Formula	Symmetry	System	Functional	Result
In1 Si1 Te3	P-31m, #162	-	rVV10	lattice parameter a 7.220 Å; lattice constant c 7.155 Å
Au14 In1 Zn1	P4/mmm, #123	point defect Ag_Au (site 2 of 5), 1 out of 28	DFT (r2SCAN)	lattice parameter a 5.895 Å; lattice constant c 8.061 Å; average of the 12 shortest interatomic distances from the doping site 2.935 Å; relative change in volume per atom -0.066 %
GeSb2Te4	R3m	In substituting for Sb (site 2 of 2), 1 in 8	r2SCAN+rVV10	lattice parameter a 4.208 Å; lattice constant c 42.80 Å; average of the 6 shortest interatomic distances from the doping site 3.036 Å; relative change in volume per atom -0.886 %
LaPdTl	P31m	Ge substituting for Tl, 1 in 9	DFT (r2SCAN)	lattice parameter a 7.914 Å; lattice constant c 4.034 Å; average of the 12 shortest interatomic distances from the doping site 3.201 Å; relative change in volume per atom -1.306 %
N1 S1 Sc4	C2/m, #12	point defect C_S, 1 out of 6	DFT (r2SCAN)	lattice parameter a 10.98 Å; cell length b 3.368 Å; lattice constant c 5.966 Å; average of the 6 shortest interatomic distances from the doping site 2.295 Å; relative change in volume per atom -1.559 %
Nb1 Pt12 Ti3	P4/mmm, #123	-	DFT (r2SCAN)	lattice parameter a 3.934 Å; lattice constant c 15.75 Å
MgPd4Zn2Ga	P4/mmm	-	DFT (r2SCAN)	lattice parameter a 4.073 Å; lattice constant c 6.968 Å
Au2 Ir1 Sc1	P4/mmm, #123	-	DFT (r2SCAN)	lattice parameter a 3.973 Å; lattice constant c 4.205 Å